Computed values

- In2Be2Te5 (C2): DD-r2SCANH with spin-orbit coupling smallest vertical gap relative to the band gap Eg, both from DD-r2SCANH 0.18 eV
- Ta3InCa2O10 (P4/mmm): DD-r2SCANH with spin-orbit coupling smallest vertical gap relative to the band gap Eg, both from DD-r2SCANH 1.05 eV
- BeThB2O6 (Pca21): DD-r2SCANH with spin-orbit coupling smallest vertical gap relative to the band gap Eg, both from DD-r2SCANH 0.00 eV
- Rh2ZnO4 (Fd-3m): DD-r2SCANH with spin-orbit coupling smallest vertical gap relative to the band gap Eg, both from DD-r2SCANH 0.00 eV
- AlLaO3 (Imma): DD-r2SCANH with spin-orbit coupling smallest vertical gap relative to the band gap Eg, both from DD-r2SCANH 0.03 eV
- SnHfS3 (Cmc21): DD-r2SCANH with spin-orbit coupling smallest vertical gap relative to the band gap Eg, both from DD-r2SCANH 0.07 eV
- AlTeI (P63mc): DD-r2SCANH with spin-orbit coupling smallest vertical gap relative to the band gap Eg, both from DD-r2SCANH 0.37 eV
- KGeBr3 (R3c): DD-r2SCANH with spin-orbit coupling smallest vertical gap relative to the band gap Eg, both from DD-r2SCANH 0.00 eV
- MgCs2SiO4 (I-4): DD-r2SCANH with spin-orbit coupling smallest vertical gap relative to the band gap Eg, both from DD-r2SCANH 0.00 eV
- CaLiF3 (Pm-3m): DD-r2SCANH smallest vertical gap relative to the band gap Eg, both from DD-r2SCANH 0.19 eV
- Ga2Sr3Se6 (C2/c): DD-r2SCANH with spin-orbit coupling smallest vertical gap relative to the band gap Eg, both from DD-r2SCANH 0.00 eV
- Na3SbS3 (R3m): DD-r2SCANH with spin-orbit coupling smallest vertical gap relative to the band gap Eg, both from DD-r2SCANH 0.25 eV
- Sn3SeS2 (P213): DD-r2SCANH with spin-orbit coupling smallest vertical gap relative to the band gap Eg, both from DD-r2SCANH 0.10 eV
- NbLi2NaSe4 (C2): DD-r2SCANH with spin-orbit coupling smallest vertical gap relative to the band gap Eg, both from DD-r2SCANH 0.07 eV
- TlCl (Cmmm): DD-r2SCANH with spin-orbit coupling smallest vertical gap relative to the band gap Eg, both from DD-r2SCANH 0.38 eV
- AgIF4 (I4/mcm): DD-r2SCANH with spin-orbit coupling smallest vertical gap relative to the band gap Eg, both from DD-r2SCANH 0.00 eV
- rock-salt ScN (Fm-3m): DD-r2SCANH smallest vertical gap relative to the band gap Eg, both from DD-r2SCANH 1.02 eV
- Rb2GeI2Br2 (Fmm2): DD-r2SCANH with spin-orbit coupling smallest vertical gap relative to the band gap Eg, both from DD-r2SCANH 0.00 eV
- AuKF4 (I4/mcm): DD-r2SCANH with spin-orbit coupling smallest vertical gap relative to the band gap Eg, both from DD-r2SCANH 0.01 eV
- Tl2WO3(TeO3) (R3m): DD-r2SCANH with spin-orbit coupling smallest vertical gap relative to the band gap Eg, both from DD-r2SCANH 0.54 eV
- Cd2SrP2 (P-3m1): DD-r2SCANH with spin-orbit coupling smallest vertical gap relative to the band gap Eg, both from DD-r2SCANH 0.00 eV
- CsClF (I4/mmm): DD-r2SCANH with spin-orbit coupling smallest vertical gap relative to the band gap Eg, both from DD-r2SCANH 0.01 eV
- NaC4N3 (P6322): DD-r2SCANH smallest vertical gap relative to the band gap Eg, both from DD-r2SCANH 0.27 eV
- CsHICl (Pbcm): DD-r2SCANH with spin-orbit coupling smallest vertical gap relative to the band gap Eg, both from DD-r2SCANH 0.00 eV
- rhombohedral BaTiO3 (R3m): DD-r2SCANH with spin-orbit coupling smallest vertical gap relative to the band gap Eg, both from DD-r2SCANH 0.31 eV
- Mo2RbSbO8 (C2/c): DD-r2SCANH with spin-orbit coupling smallest vertical gap relative to the band gap Eg, both from DD-r2SCANH 0.00 eV
- NiCs2Sb2 (Cmcm): DD-r2SCANH with spin-orbit coupling smallest vertical gap relative to the band gap Eg, both from DD-r2SCANH 0.01 eV
- AuYO2 (R-3m): DD-r2SCANH with spin-orbit coupling smallest vertical gap relative to the band gap Eg, both from DD-r2SCANH 0.00 eV
- ClO2 (P-1): DD-r2SCANH smallest vertical gap relative to the band gap Eg, both from DD-r2SCANH 0.41 eV
- Rb4Sb2O5 (P21/m): DD-r2SCANH with spin-orbit coupling smallest vertical gap relative to the band gap Eg, both from DD-r2SCANH 0.11 eV
- Tl4BS3Br (Cm): DD-r2SCANH with spin-orbit coupling smallest vertical gap relative to the band gap Eg, both from DD-r2SCANH 0.16 eV
- RbZn2BO3Br2 (R32): DD-r2SCANH with spin-orbit coupling smallest vertical gap relative to the band gap Eg, both from DD-r2SCANH 0.00 eV